Simulation summary

| formula | case | method | remark | result |
|---|---|---|---|---|
| α-cristobalite SiO2(101) surface with a single-silanol density of 4.9 nm⁻² | reaction O-SiMe3* + AlMe3 → O-AlMe2* + SiMe4 (inhibitor's displacement; following O-H* + SiMe3(NMe2) → O-SiMe3* + HNMe2; the grafted Si is bonded to one O of the surface), 1.63 nm² cell | RPBE//r2SCAN+rVV10 | not checked against measurements | precursor-state adsorption energy before reaction (negative = bound) -0.10 eV; reaction energy with both reactants and products at infinite separation -0.78 eV; reaction energy from separated reactants to separated products, best site found -0.89 eV; reaction energy from separated reactants to adsorbed products, before desorption -0.46 eV; energy required to desorb the gaseous product -0.32 eV |
| Si(110), with one H on each top Si atom | etch step (*Si)(*SiH)2SiH + CF2(g) → (*Si)(*SiH)SiH-CF2-*SiH (CF2 inserting into the Si-Si chain bond), 1.25 nm² cell | rev-vdW-DF2//r2SCAN+rVV10 | not checked against measurements | adsorption energy of the pre-reaction complex (negative if exothermic) -0.15 eV; product energy minus the sum of the isolated reactant energies -1.47 eV |